[RPBE//r2SCAN+rVV10] H-terminated 4H-SiC(0001) (one H per surface Si atom), etch step (*C)3SiH + H2O(g) → (*C)3Si(OH) + H2(g) (H2O replacing H), 0.98 nm² cell (remark: not checked against measurements; on the hexagonally stacked one of this polytype's two terraces): E_ads = E(surface + reactant) − E(surface) − E(reactant) = 0.02 eV, E(separated products) − E(separated reactants) = -0.61 eV, energy of the adsorbed products relative to the separated reactants = -0.61 eV, energy required to desorb the volatile reaction product = 0.00 eV
[DFT-PBEsol] YPtGe (Pnma), r2SCAN structure, axes b < a < c: ρ₀λ product along a (constant mean free path approximation) = 19.6 ×10⁻¹⁶ Ω m², (ρ₀λ)_b, constant mean free path = 12.3 ×10⁻¹⁶ Ω m², ρλ along the c axis at constant λ = 23.7 ×10⁻¹⁶ Ω m², ρλ product (constant mean free path, from the direction-averaged conductivity) = 17.2 ×10⁻¹⁶ Ω m²
[r2SCAN+rVV10//rev-vdW-DF2] SiHI* dissociation to SiI* + H* over the Ru/Si-terminated CsCl-type RuSi(110) slab (remark: the same calculation in rev-vdW-DF2 missed its lab check): barrier height from the adsorbed reactant to the transition state = 0.34 eV
[LAK on r2SCAN geometries] a-In–Ga–Zn–O with cation ratio In:Ga:Zn = 3:1:1, O atom (bonded to 3 In and 1 Zn; 2.90 Å from the defect) at an O vacancy holding one H (charge +1; as H on metal; the missing O was bonded to 3 In and 1 Ga; nearest metals Ga at 1.7 Å, In at 2.3 Å, In at 2.6 Å, In at 2.7 Å and In at 3.3 Å) (remark: such values missed their lab check; a learned potential made the glass): ¹⁷O NMR quadrupolar coupling parameter C_Q = 1.89 MHz
[r2SCAN+rVV10 with HSE06 band edges] zinc-blende AlSb, titanium in an interstitial position (remark: a lower state may be missing; spin-orbit coupling matters here, and is left out; less sure for a partly filled d or f shell): donor level (0/+1) above E_v = 1.60 eV, donor level (0/+1) below E_c = 0.16 eV
[B2GP-PLYP-D3(BJ)//ωB97X-D3(BJ)] dissociative ionisation of gas-phase C4H2 by electron impact, giving C2H⁺, neutral C2H and 2 outgoing electrons, parent molecule: butadiyne (remark: this method's mean absolute error is over its lab check's limit): 0 K thermochemical threshold energy = 18.74 eV
[transition-state theory on ωB97M-V//r2SCAN+rVV10] methylated amorphous SiO2 (a model of SiOCH), with 2.8 Si-CH3 and 1.4 OH per nm², carrying the product of Ru(chd)(CO)3 → Ru(chd)(CO)2* + CO, reaction Ru(chd)(CO)2* + H2 → Ru(chd)(CO)(H2)* + CO, 1.45 nm² cell, gas at 10 Pa (remark: not checked against measurements; an approximate top, which may be no true saddle; an unconfirmed saddle; one patch of a glass that a learned potential made; the slab may have a lower form; with estimated vibrations): log10(net TOF / s⁻¹) at 150 °C, without competing reactions = -13.5, log10(net TOF / s⁻¹) at 250 °C, without competing reactions = -10.4, log10(net TOF / s⁻¹) at 350 °C, without competing reactions = -8.3, log10(net TOF / s⁻¹) at 450 °C, without competing reactions = -6.8
[r2SCAN+rVV10] non-polar orthorhombic (Pbcn) Hf0.5Zr0.5O2 with Ti on 6.25% of the cation sites, stress-free, one quasi-random Hf15Zr15Ti2O64 cell (remark: not checked against measurements): ΔE vs. Pca2_1 = 64.0 meV per formula unit
[r2SCAN+rVV10//rev-vdW-DF2] elementary step SiHOC(CH3)(CHC(CH3)(O))(ads) → acac(ads) + SiH(ads) on the Ir(111) surface, acac: acetylacetonate (remark: not checked against measurements): reaction energy for separately adsorbed reactants and products = 0.24 eV
[r2SCAN+rVV10] one Na atom on free-standing pristine monolayer 1T-HfSe2 (remark: this method missed its lab check; may not be converged): energy at the penetration transition state, referenced to the free atom = 2.31 eV, E_TS for penetration vs. bulk Na = 3.44 eV
[DFT (r2SCAN)] polar o-ZrO2 with 12.5% of the cations replaced by Bi and 3.12% of the O sites left vacant as compensation, stress-free, one quasi-random Zr28Bi4O62 cell, single domain, axis 1 the long one and 3 along the polarization as counted from fluorite (remark: not checked against measurements): piezoelectric stress coefficient e33 = -1.64 C/m², piezoelectric stress coefficient e31 = -2.01 C/m², piezoelectric stress coefficient e32 = -1.98 C/m², piezoelectric stress coefficient e15 = -0.46 C/m², piezoelectric stress coefficient e24 = 0.68 C/m²
[RPBE on r2SCAN geometries] cubic HfN (No. 225), manganese hopping between interstitial positions (remark: not checked against measurements): activation energy for migration in three dimensions = 0.71 eV, dissolution energy of Mn at the rate-limiting saddle point (reference: bulk manganese) = 7.87 eV
[rev-vdW-DF2//r2SCAN+rVV10] δ-phase ZnCl2(100), reaction Zn(N2H4)* + N2H4(g) → Zn(N2H4)2* at a top Zn atom (originally bonded to 4 Cl), 1.82 nm² cell (remark: not checked against measurements): ΔE_rxn for the ligand-uptake step = -1.33 eV
[ωB97M-V//ωB97X-D3(BJ)] gas-phase dissociation SnMeEt⁻ → SnEt + CH3⁻ (remark: not checked against measurements): D(0 K) = 3.08 eV
[r2SCAN+rVV10] AlMe3 adsorbed on fluorinated α-Al2O3(0001), with 15.3 bridging F per nm², coverage 0.73 per nm², intact: adsorbate net charge from Bader analysis = 0.03 e, E_vac(after adsorption) − E_vac(before adsorption) = 0.13 eV
[HSE06 on r2SCAN geometries] low-density amorphous structure of InGaZnO4 at 5.53 grams per cubic centimetre, O atom (of a hydroxyl; neighbours Ga at 1.87 Å (which has 4 O), In at 2.24 Å (6 O); H at 1.019 Å; 1.02 Å from the defect) at interstitial H (charge -1; as a hydroxyl; nearest metals Ga at 2.2 Å, Zn at 2.4 Å, In at 2.7 Å, Ga at 2.8 Å and Zn at 2.9 Å) (remark: such values missed their lab check; a learned potential made the glass; metals trap two of the electrons, and in HSE06 such forms are almost never as stable as charge +1; includes a lasting rearrangement of the glass): ¹⁷O NMR quadrupolar coupling parameter C_Q = 6.10 MHz, quadrupole asymmetry parameter η = 0.21
[PBE0-D3(BJ)/SMD//B3LYP-D4] the aqueous cleavage of the Si-N bond of Si(NH2)3-NHSi(NH2)3 (a cluster model of silicon nitride) by HF2⁻, 3 further explicit waters, etchant at 1 mol/L, associative path (remark: this method missed its lab check): Gibbs free energy of the reactant complex relative to the separated reactants at 25 °C = 3.1 kJ/mol, Gibbs free energy change at 25 °C from the separated reactants to transition state 1 (Si-F bond-forming step) = 28.0 kJ/mol, free-energy difference at 25 °C (first intermediate, an adduct, minus separated reactants) = -28.1 kJ/mol, second-intermediate free energy referenced to the free reactants (adduct, 25 °C) = 23.6 kJ/mol, Gibbs free energy of TS3 (H transfer) relative to the separated reactants at 25 °C = 23.5 kJ/mol, relative free energy ΔG of the adduct INT3 at 25 °C with the separated reactants as reference = 0.2 kJ/mol
[scalar-relativistic LDA] isolated neutral H–I atom pair, lowest electronic state found, head-on collision, by centre-of-mass energy (remark: not checked against measurements): distance of closest approach r_0 at E = 1000 eV = 0.2082 Å, distance of closest approach r_0 at E = 3000 eV = 0.1112 Å
[PBEsol + Landauer transport] S substituting for Ni at the (101) twin boundary in MnP-type NiSi, 0.99 solute atoms per nm² (remark: the same calculation in r2SCAN missed its lab check on pure metals' clean boundaries; a lower structure may exist; may not be converged): excess specific resistance relative to the clean boundary = -0.060 fΩ m², area-specific resistance = 1.54 fΩ m², average reflection probability R = 49.4 %, G/A (Landauer) = 0.3198 ×10¹⁵ S/m²
[r2SCAN with HSE06 band edges] rhombohedral YOF (R-3m), S on F's site, with the pure elements as reservoirs (remark: not checked against measurements): defect formation energy E^f for a mid-gap Fermi level = 6.45 eV, most stable charge state with the Fermi level at midgap = -1 e
[harmonic transition-state theory on r2SCAN+rVV10//rev-vdW-DF2] the reaction CH2C(O)NC* → CH2CO* + CN* on Ni(111) (remark: the same calculation in rev-vdW-DF2 missed its lab check on barriers): log₁₀ of the forward rate constant k_f (s⁻¹) at 200 °C = 7.5, log₁₀ of the forward rate constant k_f (s⁻¹) at 300 °C = 8.7, log₁₀ of the forward rate constant k_f (s⁻¹) at 400 °C = 9.5, log10 of the reverse rate coefficient in s⁻¹ per surface site at 300 °C, for unit coverages of the reacting species = 5.2
[PBEsol + Boltzmann transport with a constant relaxation time] orthorhombic TaRhGe (No. 62), r2SCAN structure, axes b < a < c (remark: the same calculation in r2SCAN missed its lab check on Hall coefficients for a constant mean free path; the mean Hall coefficient's sign depends on the scattering that is assumed): ordinary Hall effect (OHE) coefficient in a weak a-axis magnetic field at 295 K (negative for electrons) = -6.53 ×10⁻¹⁰ m³/C, normal Hall coefficient at 295 K (low field along b, negative for n-type conduction) = 0.075 ×10⁻¹⁰ m³/C, R_H (ordinary, B → 0, B ∥ c, T = 295 K, negative if electron-like) = -32.1 ×10⁻¹⁰ m³/C, direction-averaged ordinary low-field Hall coefficient R_H at 295 K (negative for electrons) = -12.9 ×10⁻¹⁰ m³/C
[DFT (r2SCAN)] amorphous In-Ga-Zn oxide (In:Ga:Zn = 5:1:6), Zn atom (neighbours O at 1.92, 2.00, 2.01 and 2.02 Å; nearest metal Zn at 2.86 Å; 3.33 Å from the defect) at an O vacancy (charge +2; the missing O was bonded to 1 In, 1 Ga and 1 Zn; nearest metals Zn at 2.4 Å, Ga at 2.7 Å, In at 2.8 Å, Zn at 3.2 Å and Zn at 3.3 Å) (remark: not checked against measurements; a learned potential made the glass; without the cell's charged background, about 0.2 eV higher per unit of positive charge; with the core hole its sign may differ): initial-state ΔBE(Zn 1s) vs. the Zn mean in the defect-free film = -0.31 eV, Zn 1s binding energy shift without final-state effects, relative to the same atom in the absence of the defect = -0.42 eV
[r2SCAN-D4//ωB97X-D3(BJ)] gas-phase EI fragmentation SiHF + e⁻ → [SiF]⁺ + H + 2e⁻ (remark: not checked against measurements): 0 K thermochemical threshold energy = 10.58 eV
[PBE0-D3(BJ)//ωB97X-D3(BJ)] gas-phase dissociative electron attachment e⁻ + Ge(iPr)Cl3 → GeCl3 + iPr⁻ (remark: not checked against measurements): 0 K thermochemical threshold energy = 3.42 eV
[HSE06 on r2SCAN geometries] a-In–Ga–Zn–O with cation ratio In:Ga:Zn = 1:3:2, Ga atom (bonded to 5 O at 1.86 to 2.07 Å), defect-free, quenched sample 2 (remark: such values missed their lab check; a learned potential made the glass): gallium-71 quadrupolar coupling C_Q = 12.0 MHz
[transition-state theory on ωB97M(2)//PBE0-D3(BJ)] gas-phase reaction SiPh(OMe)3 + NH3 → Si(NH2)(OMe)3 + C6H6 (remark: not checked against measurements; the barrier from the reactants' complex may be much higher): log10 of the pseudo-first-order rate constant in s⁻¹ at 100 Pa of co-reactant and 200 °C = -19.7, log10 of the pseudo-first-order rate constant in s⁻¹ at 100 Pa of co-reactant and 300 °C = -15.9, log10 of the pseudo-first-order rate constant in s⁻¹ at 100 Pa of co-reactant and 400 °C = -13.2
[RPBE//rev-vdW-DF2] NiCl on δ-Ni2Si(100), Ni-terminated, in the b < a < c axis setting (remark: the same calculation in rev-vdW-DF2 missed its lab check): E_form (ref. Ni(s), HCl(g), H2(g)) = -1.02 eV
[rev-vdW-DF2] adlayer of C2H5 on the Al-terminated (110) surface of Al3Ta, 1.4 nm² cell: work function at a coverage of 6.5 per nm² = 4.34 eV, work function at a coverage of 7.2 per nm² = 4.33 eV
[CCSD(T)//PBE0-D3(BJ)] gas-phase reaction AlCl3(SMe2) → AlCl3 + Me2S: bond strength as the dissociation enthalpy at T = 298 K = 119.0 kJ/mol
[r2SCAN+rVV10] perovskite CaTiO3 with 1 Ca replaced by Mg in a supercell of 8 formula units, stress-free, space group Pm, pseudocubic axes a ≤ b ≤ c (remark: not checked against measurements; includes local shifts around the defects): average polar shift of Ti in the a direction = 0.001 Å, average Ti polar off-centering along b = 0.000 Å, mean Ti polar displacement ⟨u_c⟩ = 0.078 Å
[LAK on r2SCAN geometries] amorphous Ga-Zn-O with Ga:Zn = 5:1, Ga atom (bonded to 5 O; 3.61 Å from the defect) at interstitial H (charge +1; as a hydroxyl; nearest metals Ga at 2.4 Å, Ga at 2.6 Å, Ga at 2.6 Å, Ga at 2.8 Å and Ga at 3.4 Å) (remark: such values missed their lab check; a learned potential made the glass; includes a lasting rearrangement of the glass): gallium-71 quadrupolar coupling C_Q = 15.0 MHz